DFT results

orthorhombic Au5ZnIn in #63 by r2SCAN → bulk modulus 126 GPa
monoclinic Ca3Ag4Al7 in #12 by r2SCAN → resistivity at 300 K 26.8 μΩ cm